| formula | space group | case | functional | remark | result |
|---|---|---|---|---|---|
| ZnInPS | R3m | - | r²SCAN | - | volume 23 Å³ per atom |
| Li3AsO4 (trilithium arsenate) | Pmn21 | neutral vacant O site (Va_O) | PBE0 | - | change of the net moment by a vacancy 0.00 μB |
| CuLu8Ge3O20 | P1 | - | r²SCAN | - | shear modulus 55 GPa; Young's modulus 137 GPa |
| In3Ba2Li | Cm | - | r2SCAN+rVV10 | - | elongation of the equilibrium shape 1.16; flatness of the equilibrium shape 1.11; share of the equilibrium shape on its main form of face 28 %; mean surface energy of the equilibrium shape 0.61 J/m²; formation energy of a 5 nm particle -0.365 eV per atom; sphericity of the equilibrium shape 0.91 |
| Zn2Pd2Ba(001) surface | I4/mmm | - | r²SCAN | perhaps lowered by a distortion | surface energy 0.9 J/m² |
| Ge2Te3 | P-31m | - | r2SCAN+D4 | - | barrier to sliding 1.74 meV/Å² |
| Zr7PtO16 | P1 | - | r²SCAN | - | formation energy -3.2 eV per atom |
| ordered Ti5Ge1.5Si1.5 | P-62m | - | r²SCAN | - | magnetic moment 0.0 μB per atom |